Computed values

FeSeBr$_{7}$ (Pc, #7) | r2SCAN+U+rVV10 | shear modulus G: 4.3 GPa | Young's modulus of elasticity: 11.4 GPa | Poisson's ratio: 0.33 | theoretical density: 3.82 g/cc | bulk modulus: 10.9 GPa | Ranganathan–Ostoja-Starzewski anisotropy index: 1.7
SrMnO(BO3) (Pnma) | r2SCAN+U | shear modulus G: 51.6 GPa | Young's modulus of elasticity: 134 GPa | Poisson's ratio: 0.30 | theoretical density: 4.36 g/cc | bulk modulus: 112 GPa | Ranganathan–Ostoja-Starzewski anisotropy index: 1.4
Au$_{6}$Zn$_{8}$Ge (R$\bar{3}$, #148) | r2SCAN | shear modulus G: 27.0 GPa | Young's modulus of elasticity: 74.8 GPa | Poisson's ratio: 0.38 | theoretical density: 11.3 g/cc | bulk modulus: 108 GPa | Ranganathan–Ostoja-Starzewski anisotropy index: 0.57
TiFe$_{2}$Al$_{5}$ (I4/mmm, #139) | r2SCAN | shear modulus G: 78.3 GPa | Young's modulus of elasticity: 194 GPa | Poisson's ratio: 0.24 | theoretical density: 4.33 g/cc | bulk modulus: 124 GPa | Ranganathan–Ostoja-Starzewski anisotropy index: 0.77
copper germanium sulfide (P31m, #157) | r2SCAN | shear modulus G: 19.6 GPa | Young's modulus of elasticity: 54.1 GPa | Poisson's ratio: 0.38 | theoretical density: 4.43 g/cc | bulk modulus: 74.2 GPa | Ranganathan–Ostoja-Starzewski anisotropy index: 3.0 [experiment: Cu2GeS3 (β, cubic, F-43m): density 4.36 g/cm³ (calculated from X-ray cell)]
copper niobate (P$\bar{1}$, #2) | r2SCAN | shear modulus G: 52.8 GPa | Young's modulus of elasticity: 136 GPa | Poisson's ratio: 0.29 | theoretical density: 5.13 g/cc | bulk modulus: 95.4 GPa | Ranganathan–Ostoja-Starzewski anisotropy index: 1.3 [experiment: CuNb2O6 (phase not stated): density 5.6 g/cm³]
ScMgPdPt (F$\bar{4}$3m, #216) | r2SCAN | shear modulus G: 32.7 GPa | Young's modulus of elasticity: 90.3 GPa | Poisson's ratio: 0.38 | theoretical density: 9.22 g/cc | bulk modulus: 127 GPa | Ranganathan–Ostoja-Starzewski anisotropy index: 2.3
Hf4BiAs2P (P-6m2) | r2SCAN | shear modulus G: 68.9 GPa | Young's modulus of elasticity: 175 GPa | Poisson's ratio: 0.27 | theoretical density: 11.1 g/cc | bulk modulus: 127 GPa | Ranganathan–Ostoja-Starzewski anisotropy index: 0.88